First-principles data

According to rev-vdW-DF2, the CH₂C adsorbate on Pt(111) has a nearest-neighbour C_ads–Pt_surf distance of 1.98 angstrom, a C–C bond distance in the adsorbate of 1.41 angstrom and a r(C–H) within the adsorbate of 1.09 angstrom.